Relaxed structures from a DFT study of N on O's site near the interface of amorphous SiO2 on amorphous InGaZnO4

They can include metastable forms and reference structures, such as a clean host or a free molecule. Learned potentials proposed many of the starting structures, and made any amorphous part.

A periodic cell (Ga40In40NO299Si70Zn40, charge -1), relaxed in HSE06:
490
Lattice="11 11 0 -11 11 0 0 0 26.3236" pbc="T T T"
O -6.232 10.328 -0.002
Si -1.693 10.079 0.086
Si 9.31 10.08 0.08
O -3.384 9.965 0.168
O 7.62 9.968 0.167
O -1.258 11.555 0.388
O 9.749 11.554 0.389
O -4.286 12.902 0.408
O 6.716 12.9 0.408
O 1.553 7.504 0.527
O 1.554 18.498 0.52
Zn -2.156 2.156 0.594
Zn 0.429 5.813 0.599
Zn -2.156 13.161 0.595
O -6.353 14.768 0.555
O 4.647 14.761 0.559
Zn 0.428 16.809 0.601
O 2.176 2.511 0.721
Ga -4.724 11.161 0.719
Ga 6.278 11.16 0.72
O 2.176 13.509 0.726
O -8.85 10.467 0.811
O 2.168 10.47 0.819
In -5.611 5.8 0.916
In 5.392 5.806 0.917
O -1.479 6.061 0.988
O -1.48 17.06 0.983
O -4.359 7.458 1.11
O 6.64 7.466 1.113
O -1.01 9.053 1.167
O -1.008 20.049 1.157
In -2.39 7.612 1.871
Ga 0.938 8.714 1.936
In -2.39 18.61 1.869
Ga 0.934 19.716 1.924
Zn 2.995 3.882 1.987
Zn 2.992 14.879 1.993
O -1.954 3.226 2.182
O 1.045 4.734 2.191
In -9.086 12.013 2.199
In 1.923 12.011 2.208
O -1.949 14.224 2.188
O 1.046 15.733 2.195
O -4.946 10.775 2.477
O 6.05 10.771 2.477
O 4.325 5.407 2.678
Zn -6.375 9.384 2.75
O 4.321 16.403 2.676
O -8.273 8.466 2.844
Zn 4.625 9.38 2.767
Ga -0.314 3.606 2.866
O 2.731 8.464 2.856
Ga -0.309 14.602 2.873
O -0.023 7.481 3.092
O -10.247 10.249 3.118
O 0.761 10.252 3.12
O -0.023 18.482 3.087
O -5.008 13.832 3.193
O 5.99 13.827 3.193
O 0.428 1.994 3.29
O -7.484 10.939 3.349
O 0.433 12.99 3.296
O 3.521 10.935 3.37
O -7.885 13.533 3.441
Zn -3.142 13.497 3.483
O 3.121 13.529 3.451
Zn 7.857 13.497 3.479
O 8.167 8.552 3.65
O -2.837 8.552 3.651
Zn 3.669 6.99 3.773
Ga -5.443 15.505 3.802
Ga 5.551 15.499 3.803
Zn 3.663 17.99 3.759
O -3.985 5.598 3.926
Zn 0.799 5.899 3.917
Zn -3.582 10.304 3.864
Zn 7.42 10.302 3.856
O -3.981 16.607 3.931
Zn 0.799 16.902 3.921
In -5.959 12.197 4.026
In 5.046 12.194 4.037
Ga -8.758 9.857 4.162
Ga 2.241 9.855 4.178
O 8.556 11.842 4.24
O -5.856 8.203 4.278
O 5.148 8.205 4.299
O -2.444 11.843 4.251
O -0.642 4.517 4.499
O -0.634 15.516 4.506
In -0.362 0.623 4.653
In -0.358 11.621 4.66
In -1.052 8.159 4.777
In -1.044 19.172 4.771
O 2.421 6.124 4.941
Zn -4.157 7.388 4.858
Zn 6.852 7.394 4.875
O 2.425 17.128 4.941
Ga -8.438 13.199 5.18
Ga 2.574 13.195 5.193
O -4.838 10.877 5.269
O 6.178 10.879 5.274
In -2.59 4.935 5.386
O -9.263 11.556 5.39
O 1.744 11.555 5.405
In -2.579 15.942 5.384
O -6.234 15.572 5.462
O 4.766 15.567 5.465
O -3.694 14.169 5.589
O 7.298 14.156 5.592
O -8.365 9.014 5.71
O 2.626 9.005 5.722
O -0.453 9.836 5.707
O -0.469 20.848 5.718
O -2.414 6.949 5.816
O -2.396 17.954 5.817
O -6.746 12.867 5.902
O 4.27 12.873 5.922
Zn -5.935 9.307 5.992
Zn 5.082 9.309 6.014
O 0.186 7.007 6.1
O 0.199 18.021 6.093
O -0.89 1.866 6.303
O 1.872 3.558 6.256
Zn -0.123 3.659 6.345
Ga 3.156 4.977 6.298
O -0.885 12.865 6.31
O 1.877 14.559 6.254
Ga 3.158 15.975 6.297
In -3.055 12.269 6.375
In 7.935 12.251 6.369
Zn -0.115 14.656 6.355
Ga 1.881 7.527 6.536
Ga 1.899 18.531 6.528
Ga -5.341 14.542 6.76
Ga 5.643 14.507 6.756
O -4.757 7.951 6.975
O 6.261 7.96 6.996
O -1.547 4.785 7.28
In -8.985 10.487 7.256
In 2.027 10.481 7.273
O -1.538 15.795 7.287
O -2.809 10.519 7.448
O 3.012 17.385 7.447
O 2.982 6.376 7.457
Ga -0.98 6.618 7.516
O 8.175 10.526 7.481
Ga -0.972 17.632 7.504
Zn -0.941 9.824 7.593
O 4.254 10.143 7.585
O -6.747 10.154 7.571
O -4.864 12.85 7.603
O 6.146 12.83 7.625
Zn -0.956 20.837 7.606
O -4.407 4.893 7.691
Ga -6.487 11.976 7.652
Ga 4.526 11.957 7.691
O -4.392 15.928 7.679
Ga -3.462 8.86 7.899
Ga 7.541 8.865 7.946
O -6.998 14.898 7.897
O 3.998 14.892 7.906
O -1.774 8.126 8.245
O 1.574 8.618 8.185
O -8.251 12.27 8.166
O 2.76 12.263 8.187
O 1.6 19.621 8.179
Zn -0.624 1.656 8.337
O -1.762 19.129 8.253
Zn -5.286 6.622 8.403
Zn 5.724 6.643 8.433
O -10.668 10.987 8.436
O 0.327 10.987 8.439
Zn -0.633 12.657 8.35
O -2.508 13.245 8.449
Ga 2.401 3.028 8.456
O 8.501 13.214 8.457
Ga 2.405 14.02 8.473
Ga -3.038 4.009 8.622
Ga -3.028 15.049 8.622
O 0.565 3.262 8.73
O 0.568 14.26 8.726
O 0.37 6.16 8.785
O 0.386 17.161 8.764
In 2.299 6.976 9.416
Ga 6.851 12.439 9.429
Ga -4.197 12.508 9.412
In 2.312 17.965 9.405
O -6.629 7.643 9.501
O 4.353 7.642 9.505
O -4.142 9.141 9.601
Ga -0.214 4.678 9.664
O 6.877 9.11 9.656
In -6.242 9.624 9.729
O -5.967 11.722 9.668
O 5.054 11.694 9.691
Ga -0.209 15.687 9.651
In 4.779 9.604 9.793
Zn -6.172 15.102 9.848
Zn 4.853 15.074 9.842
O -2.047 4.903 9.913
O -4.376 14.327 9.922
O 6.641 14.273 9.938
O -2.041 15.927 9.932
Zn 0.919 9.652 9.998
Zn 0.928 20.637 9.988
O -7.876 14.027 10.242
O 3.138 14.013 10.256
O -4.692 6.128 10.441
O -4.695 17.156 10.454
O 3.5 5.562 10.574
O 3.521 16.555 10.565
O -8.135 10.135 10.744
O 2.849 10.129 10.748
O 10.306 10.341 10.822
O -0.7 10.376 10.834
O -3.334 11.75 10.841
In -2.656 9.729 10.905
O 7.691 11.669 10.878
In 8.385 9.567 11.019
In -7.843 12.133 10.996
In 3.153 12.12 11.014
O 1.38 8.002 11.097
O 1.422 18.996 11.082
Ga -3.054 5.82 11.227
Ga -3.046 16.888 11.243
O 0.542 4.971 11.321
Ga -6.207 6.737 11.325
O 0.575 15.97 11.291
O -1.227 2.526 11.414
Ga 4.783 6.725 11.359
O -1.219 13.527 11.424
Zn 2.378 4.279 11.534
Zn 2.395 15.284 11.529
O -2.009 7.25 11.687
O -2 18.34 11.653
Ga -0.423 0.902 11.792
In 7.749 13.619 11.835
In -3.245 13.69 11.823
Ga -0.412 11.915 11.853
O 1.278 1.597 11.95
O 1.29 12.597 11.981
O -6.25 8.495 12.059
O 4.741 8.504 12.054
O -5.26 13.521 12.338
O 5.721 13.502 12.347
In 0.16 17.901 12.334
In 0.137 6.901 12.357
Zn -0.406 3.827 12.619
O -3.383 4.608 12.576
Zn -0.395 14.84 12.613
O -3.384 15.658 12.571
In -8.31 8.939 12.742
In 2.683 8.923 12.747
O -3.438 9.483 12.802
O 7.617 9.39 12.951
O 4.56 5.684 13.07
O 3.615 12.15 13.076
O -7.371 12.171 13.052
O 4.596 16.711 13.073
O 2.195 6.85 13.375
O -1.1 11.032 13.386
O 9.954 11.08 13.379
O 2.238 17.877 13.377
O 2.441 4.157 13.457
Zn -2.494 7.902 13.526
Ga -5.247 9.208 13.523
Si 5.134 12.532 13.537
Si -5.859 12.574 13.528
O 2.488 15.178 13.458
Ga 5.723 9.183 13.579
O 5.94 11.12 13.614
O -0.65 16.478 13.621
O -0.446 19.467 13.585
O -0.742 5.485 13.655
O -0.6 8.384 13.702
O 1.34 10.157 13.734
O -5.073 11.146 13.653
Zn -3.101 11.216 13.737
Zn -2.383 18.876 13.706
O -9.566 10.267 13.772
Zn 7.921 11.159 13.776
Si 3.114 5.604 13.893
In 5.978 15.216 13.889
Si 3.146 16.633 13.894
In 1.895 1.997 13.981
O -2.761 13.105 13.989
In 1.917 13.062 14.002
O 8.23 13.069 14.008
In -4.973 15.27 13.959
Si -0.184 9.884 14.134
O -0.128 13.639 14.123
Si -0.108 20.94 14.111
O -0.135 2.677 14.152
O -4.335 7.792 14.423
O -6.913 9.229 14.516
O 3.986 9.318 14.495
O 6.308 7.781 14.551
O 5.163 13.525 14.781
O -5.834 13.559 14.776
Si -1.531 2.535 14.968
Si -1.523 13.571 14.958
Si -1.274 16.528 15.143
Si -1.242 5.441 15.187
N -2.38 17.757 15.253
O -2.341 6.636 15.399
O -1.916 4.014 15.52
O -4.641 5.318 15.508
O 3.377 5.63 15.484
O -1.894 15.049 15.472
O 3.44 16.649 15.483
Si -3.985 6.738 15.619
O -4.711 16.33 15.609
Si -4.017 17.771 15.635
O -0.657 10.044 15.692
O -0.636 21.046 15.661
O -8.878 12.974 15.953
O 2.133 13.007 15.972
Si -6.931 9.691 16.083
Si 4.028 9.704 16.077
O 0.037 16.651 16.108
O -1.286 1.543 16.215
O 0.016 5.679 16.15
O -1.289 12.569 16.206
O -5.619 10.608 16.285
O 5.353 10.619 16.264
O -8.247 10.49 16.537
O -3.109 10.789 16.485
O 7.885 10.772 16.461
O 2.726 10.513 16.571
Si -1.503 11.034 16.643
Si 9.496 10.998 16.631
Si 3.575 5.122 17.01
Si 3.594 16.121 17.01
O -4.321 7.382 17.058
O 6.663 7.371 17.127
O -6.744 8.449 17.082
O 4.226 8.459 17.067
Si -8.525 11.986 17.138
O -6.634 14.739 17.079
O 4.401 14.745 17.067
Si 6.493 11.181 17.233
Si 2.47 12.012 17.159
Si -4.495 11.202 17.253
O -4.698 12.796 17.416
O 6.309 12.78 17.409
O 2.075 4.939 17.632
Si 0.568 5.504 17.641
O 2.096 15.962 17.619
Si 0.567 16.503 17.597
Si -5.719 7.489 17.87
Si 5.249 7.495 17.868
Si -6.054 13.533 17.943
Si 4.963 13.531 17.941
O 4.399 6.128 17.973
O -7.217 12.412 18.012
O 3.784 12.432 18.027
O 4.461 17.111 17.964
O 9.929 10.748 18.157
O -1.065 10.777 18.167
O -9.731 11.924 18.212
O 1.264 11.98 18.236
O 0.548 6.99 18.293
O 0.552 17.984 18.269
O -0.421 4.542 18.499
O -0.395 15.537 18.485
O -4.543 10.54 18.731
O 6.439 10.522 18.711
Si -0.082 0.694 19.028
Si -0.084 11.722 19.047
O -0.917 2.056 19.281
O -5.257 8.078 19.317
O 5.66 8.085 19.339
O -0.937 13.07 19.306
O -5.669 14.089 19.423
O 5.354 14.097 19.416
O 2.576 8.127 19.604
O 2.583 19.106 19.584
Si 1.145 7.383 19.724
Si 1.144 18.369 19.7
Si -0.668 3.566 19.757
Si -0.66 14.584 19.754
Si -5.143 9.603 19.89
Si 5.833 9.607 19.886
O -6.671 9.953 20.315
O 4.318 9.99 20.343
O -10.738 11.013 20.443
O 3.101 3.976 20.476
O 0.152 8.387 20.509
O 0.264 11.022 20.451
O 3.116 14.988 20.457
O 0.157 19.379 20.487
O 1.356 6.031 20.57
O 1.356 17.028 20.563
O 0.632 3.527 20.701
O -1.907 4.085 20.687
O 0.645 14.522 20.695
Si -6.313 14.844 20.674
Si 4.699 14.84 20.669
O -1.887 15.121 20.692
Si -7.684 8.819 20.844
O 5.226 5.362 20.859
Si 3.316 8.84 20.86
O 5.251 16.353 20.866
Si 1.76 4.576 21.106
Si 1.77 15.575 21.094
O -4.292 9.778 21.244
O 6.706 9.78 21.229
Si 0.595 9.721 21.326
Si 0.597 20.708 21.311
O -6.963 7.655 21.727
O 4.032 7.674 21.745
O -8.832 9.574 21.693
O 2.162 9.585 21.714
O -6.022 14.012 22.027
O 4.973 14 22.021
Si -6.001 6.404 22.062
Si 4.99 6.413 22.059
Si -2.186 3.956 22.272
Si -2.177 14.965 22.271
O 6.46 6.946 22.414
O -4.538 6.957 22.419
O -3.447 14.016 22.531
O 7.543 14.014 22.546
O 1.893 4.736 22.703
O -0.187 9.815 22.715
O 1.91 15.73 22.69
O -0.181 20.797 22.703
O -2.114 8.031 22.831
Si -4.256 10.36 22.769
Si 6.749 10.354 22.756
O -2.116 19.028 22.83
O -4.928 11.828 22.877
O 6.072 11.819 22.877
O -0.852 3.431 23.012
O -2.477 5.406 22.989
Si -4.881 13.425 22.995
Si 6.108 13.415 22.997
O -0.846 14.434 23.012
O -2.478 16.404 23.009
O -2.676 10.595 23.084
O 8.33 10.594 23.063
Si -3.158 6.873 23.206
Si -3.164 17.874 23.207
O 4.347 5.579 23.321
O 4.357 16.573 23.325
Si -1.58 9.464 23.4
Si 9.423 9.462 23.389
O 6.105 9.347 23.817
O -4.911 9.357 23.827
Si 2.904 5.078 23.896
Si 2.909 16.075 23.892
O -5.208 13.888 24.516
O 5.775 13.875 24.518
Si -0.44 3.464 24.58
Si -0.438 14.464 24.582
O 2.354 6.361 24.735
O 2.357 17.364 24.721
O 0.73 2.384 24.835
O 2.961 3.714 24.785
O -3.426 6.912 24.813
O 0.73 13.381 24.839
O 2.958 14.717 24.79
O -3.433 17.917 24.815
O -1.324 9.403 24.984
O -1.323 20.413 24.974
O -8.172 9.099 25.076
O 2.827 9.101 25.079
O -8.024 11.939 25.1
O 2.978 11.942 25.101
O -0.12 4.956 25.172
O -0.115 15.954 25.173
O -1.868 3.195 25.335
O -1.867 14.196 25.335
Si 2.244 2.385 25.427
Si 2.244 13.385 25.432
In -2.308 5.279 25.641
In -4.82 8.453 25.621
In 6.179 8.459 25.619
In -2.307 16.282 25.632
Si 2.748 7.594 25.712
Si 2.748 18.591 25.707
Si -7.837 10.498 25.877
Si 3.169 10.5 25.876
Si -5.049 14.22 26.088
Si 5.946 14.214 26.087
O -6.7 7.286 26.182
O 4.3 7.291 26.184
O -4.133 4.557 26.306
O 4.777 10.329 26.307
O -4.126 15.559 26.317
